First-principles data

r2SCAN+rVV10 predicts that a C atom (in CF2; bonded to 2 F, and to F and Si of the surface) of reacted CF2 (turned into CF3 (with F from the slab, on Si)) on (101)-oriented α-cristobalite SiO2 with 4.9 × 10¹⁴ surface F atoms/cm² (at a coverage of 0.61/nm²) (remark: other products may be lower) has a C–F bond length of 1.35 Å, an adsorbate–surface C–F bond length of 1.36 Å, an adsorbate–surface C–Si bond length of 1.91 Å and a Δz above the uppermost heavy atom of the adsorbate-free surface of 0.3 Å.